Computed values

## Y2CuZn (P4/mmm)
HSE06 hybrid DFT results
softest optical mode frequency at q = 0 (negative if unstable): 90.73 cm-1

## KSrTlCl6 (P312)
mTASK results
theoretical energy band gap: 3.66 eV

## tetragonal AlB$_2$N$_3$ (#119), under biaxial strain of +2.25% in the (110) plane, other dimensions fixed
PBEsol+D3(BJ) results
theoretical energy band gap: 2.82 eV

## AuAl (P213), on the lattice of PtAl
HSE06 hybrid DFT results
theoretical energy band gap: 0.00 eV
experiment: unstrained AuAl (monoclinic B31, P21/m): band gap = 0 eV (metallic, no gap)

## tetragonal MgNi$_2$Al (#123)
HSE06 hybrid DFT results
theoretical energy band gap: 0.00 eV

## KNa5H4F2 (Cmmm)
DFT (PBEsol) results
polycrystalline longitudinal sound velocity: 5.503 km/s
polycrystalline transverse sound velocity: 3.322 km/s
Debye temperature (elastic): 446.4 K

## tetragonal KSbTe$_2$ (#99)
DFT-LDA results
theoretical energy band gap: 0.25 eV

## monoclinic W$_3$Ni$_2$ (#12)
SevenNet-l3i5 (machine-learned potential) results
formation energy: 0.02 eV atom⁻¹

## VMnAl2 (F-43m), -1% uniaxial strain along [110]
HSE06 hybrid DFT results
D$_{calc}$: 5.320 g/cm³
average nearest-neighbour interatomic distance: 2.507 Å
minimum distance from V to its nearest neighbors: 2.488 Å
longest V–X distance (X = first-shell neighbor): 2.574 Å
average strain perpendicular to the loading direction: 0.466 %

## orthorhombic Cu$_2$GeS$_3$ (#44)
PET-OMAD-S (machine-learned potential) results
polycrystalline shear modulus in the Voigt-Reuss-Hill approximation: 29.48 GPa
Young's modulus E in the Hill approximation: 79.04 GPa
Poisson's ratio (Voigt–Reuss–Hill average): 0.341
polycrystalline longitudinal sound velocity: 5.166 km/s
polycrystalline transverse sound velocity: 2.541 km/s
Debye temperature (elastic): 324.5 K
experiment: Cu2GeS3 (Cc): Debye temperature = 254 K (300 K); Cu2GeS3 (high-temperature cubic, F-43m): longitudinal speed of sound = 5.66 km/s (polycrystal, ultrasonic)

## triclinic BeZnSn$_2$P$_2$As$_2$ (#1)
DD-r²SCANH results
theoretical E$_g$ (direct): 1.574 eV

## SrLaAg2Sn2 (P-3m1)
SevenNet-l3i5 (machine-learned potential) results
polycrystalline shear modulus in the Voigt-Reuss-Hill approximation: 18.50 GPa
Young's modulus E in the Hill approximation: 48.88 GPa
single-crystal elastic constant C11: 88.37 GPa
single-crystal elastic constant C12: 39.84 GPa
single-crystal elastic constant C13: 31.87 GPa
single-crystal elastic constant C33: 48.98 GPa